{"formula": "Ag2HgI4 (silver tetraiodomercurate)", "sg": "No. 111", "xc": "r²SCAN", "remark": "doubtful", "mean electron mass [electron masses]": 0.25}
{"formula": "VMoNi10", "sg": "No. 2", "xc": "r²SCAN", "energy of formation [eV per atom]": -0.06}
{"formula": "CaNi3Al2", "sg": "No. 191", "xc": "GGA-PBEsol", "elastic constant C44 [GPa]": 74.86, "Poisson's ratio (Hill average)": 0.246, "longitudinal speed of sound in a polycrystal [km/s]": 6.417, "transverse speed of sound in a polycrystal [km/s]": 3.723, "elastic Debye temperature [K]": 501.7}
{"formula": "BeCd4SeTe4", "sg": "No. 44", "xc": "r²SCAN", "remark": "without LO-TO splitting", "top optical phonon [cm⁻¹]": 415}